Crystal, Case, Method, Remark, Result
a-SiO2 with a surface OH coverage of 4.1 per nm², "reaction O-H* + MoO2Cl2 → O-MoO2Cl* + HCl at a full inhibitor layer of pivalic acid (bound by tBuCOOH + OH* → C5H9O2* + H2O; 2.8 per nm²), less one molecule per cell,, in-plane cell area 1.45 nm², pressure of the gas 10 Pa", transition-state theory on rev-vdW-DF2//r2SCAN+rVV10, not checked against measurements; one patch of a glass that a learned potential made; the slab has a lower form; with estimated vibrations, "log10 of the net rate per site in s⁻¹, ignoring competing reactions (250 °C) -3.3; log10 of the net rate per site in s⁻¹, ignoring competing reactions (400 °C) -2.8; log10 of the net rate per site in s⁻¹, ignoring competing reactions (550 °C) -2.5"
β-Si3N4(0001) with 6.0 Si-H and 6.0 NH per nm², "reaction Si-H* + SiMe3(NMe2) → Si-SiMe3* + HNMe2 (SiMe3(NMe2) = (dimethylamino)trimethylsilane), 1.50 nm² cell, gas at 10 Pa", transition-state theory on r2SCAN+rVV10, this method missed its lab check on sticking probabilities; with estimated vibrations, "log10 of the net rate per site in s⁻¹, ignoring competing reactions (150 °C) -28.5; log10 of the net rate per site in s⁻¹, ignoring competing reactions (250 °C) -24.0; log10 of the net rate per site in s⁻¹, ignoring competing reactions (350 °C) -20.9; log10 of the net rate per site in s⁻¹, ignoring competing reactions (450 °C) -18.6"